Computed values

an O vacancy near the interface of amorphous HfO2 on amorphous SiO2, 0.3 Å into the amorphous SiO2 from interface 2, total charge +1, reaction: H in the O vacancy → the vacancy + H on a nearby anion / hybrid DFT (HSE06) (remark: one path at one site in one model; not checked against measurements) / forward barrier 2.33 eV / reverse barrier 0.07 eV / reaction energy (final less initial state) 2.26 eV
pristine Si-O bond near the interface of HfO₂/SiO₂ on Si-lattice-strained Si₀.₇₅Ge₀.₂₅(001), 1.7 Å into the amorphous SiO2 from interface 1, the upper (001) face of Si0.75Ge0.25 against SiO2, total charge 0, reaction: among the atoms of Si-O + H2O, a step that breaks Hf-O and O-H and forms O-H and Si-O / DFT (r2SCAN) (remark: one path at one site in one model; a more direct path may be much lower; an end point may not be fully relaxed; not checked against measurements) / forward barrier 3.00 eV / reverse barrier 0.61 eV
a regular Si-O bond near the interface of SiO2 on Si(001), 0.7 Å into the amorphous SiO2 from interface 1, total charge 0, reaction: Si-O + NH3 → Si-NH2 + H-O / RPBE (remark: one path at one site in one model; the bonds that change differ from those named; more than one step, with one saddle converged; not checked against measurements) / forward barrier 2.63 eV / reverse barrier 0.88 eV
an O vacancy near the interface of nitrided SiO2 on the polar faces of 4H-SiC, 0.6 Å into the amorphous SiO2 from interface 2, the C face, (000-1), of 4H-SiC against nitrided SiO2, total charge +1, reaction: among the atoms of Si-H-C, a step that breaks C-H and forms C-Si and O-H / hybrid DFT (HSE06) (remark: one path at one site in one model; a more direct path may be much lower; not checked against measurements) / forward barrier 1.30 eV
near-interfacial oxygen vacancy in the HfO₂/Si(001) system, 6.5 Å into the amorphous HfO2 from interface 1, the upper (001) face of Si against HfO2, total charge 0, reaction: the O vacancy + H2 → 2 H on its cations / RPBE (remark: one path at one site in one model; the start was held apart, and is no minimum; the H2 is bound to the site; a doubtful saddle; no saddle lies above both ends; not checked against measurements) / forward barrier 0.00 eV
a Ge dangling bond (backed by two Si and one Ge) near the interface of SiO2 on relaxed Si0.5Ge0.5(001), 0.9 Å into the Si0.5Ge0.5 from interface 1, total charge 0, reaction: Ge-H + H2O → Ge-OH + H2 / HISS (remark: one path at one site in one model; not checked against measurements) / forward barrier 2.40 eV / reverse barrier 1.02 eV / reaction energy (final less initial state) 1.38 eV
a Si dangling bond (backed by two Si and one O) near the interface of HfO2/SiO2 on Si(001) (model 2), 0.5 Å into the Si from interface 1, the upper (001) face of Si against SiO2, total charge 0, reaction: Si• + H2O → Si-OH + H / RPBE (remark: one path at one site in one model; the released atom ends up bonded, not free; not checked against measurements) / forward barrier 0.43 eV / reverse barrier 1.82 eV / reaction energy (final less initial state) -1.39 eV
O vacancy near the amorphous SiO₂/β-Ga₂O₃(2̄01) interface, 0.4 Å into the amorphous SiO2 from interface 1, total charge 0, reaction: the O vacancy + H2 → 2 H on its cations / hybrid DFT (HSE06) (remark: one path at one site in one model; not checked against measurements) / forward barrier 0.34 eV / reverse barrier 2.95 eV / reaction energy (final less initial state) -2.61 eV